Calculations on the (100) facet of BeInAl2SiN5 in P2_1, No. 4 with r2SCAN meta-GGA yield a surface energy of 1.88 J/m2.

With r2SCAN meta-GGA, we obtain for HoMn2Si2 in I4/mmm an energy of formation of -0.64 eV/atom.

Calculations on PbBe(CO3)2 in C2, No. 5 with HSE06 hybrid DFT yield a Young's modulus in HSE06 of 43 GPa, a shear modulus of 17 GPa, a bulk modulus of 32 GPa, a shear modulus of the softest plane and direction of 2.8 GPa and a share of the volume's shrinking that falls along the least compressible direction of -20.0 %.

Calculations on Pt4Si in I4/mmm, No. 139 with r2SCAN meta-GGA yield a volume of 15.4 Å³/atom.

Calculations on Ta2OsSi in P4_2/n, No. 86 with a search for other structures (r²SCAN, from learned potentials' guesses) yield a height above the crystal of the lowest other structure that a search finds of 42 meV per atom.

Calculations on SiP2O7 in P6_3/m, No. 176 with r2SCAN meta-GGA yield a net moment of 0.00 μB/atom.

Calculations on LuYMgSnO6 in P21 with DD-r²SCANH with spin-orbit coupling yield a calculated band gap of 7.09 eV.

Calculations on Li2Mn4GeSbN2 in P4/mmm, No. 123 with r2SCAN meta-GGA yield an energy of formation of -0.50 eV/atom.

Calculations on NiTeSe5 in P1 with r²SCAN+rVV10 yield a density of 5.23 g/cm³, an energy above competing phases of 43 meV/atom and a cohesive energy of 3.10 eV/atom.

Calculations on BeAl2Sn2N4 in Pmc2_1, No. 26 with r²SCAN+rVV10 yield a net moment of 0.00 μB/atom.

Calculations on FeHf2ZrN5 in Pbam with r2SCAN meta-GGA yield a net moment of 0.00 μB/atom.

With r²SCAN+rVV10, we obtain for Ba2Sb2Te3 in R-3m, No. 166 a volume of 43.2 Å³/atom.

Calculations on Bi4O5S in P21 with r²SCAN+rVV10 yield a volume of 17.8 Å³/atom.

Calculations on Ni3GaAl in C2/m, No. 12 with derived from r²SCAN and from the RPA on formation and cohesion (on r²SCAN's orbitals) yield a disagreement between the RPA's formation energy and the functional's of 0.00 eV per atom.

With r2SCAN meta-GGA, we obtain for Ba3YN3 in R3m, No. 160 an energy of formation of -0.84 eV/atom.

Calculations on Cu2P4S11 in C2, No. 5 with r2SCAN meta-GGA yield a bulk modulus of 30 GPa.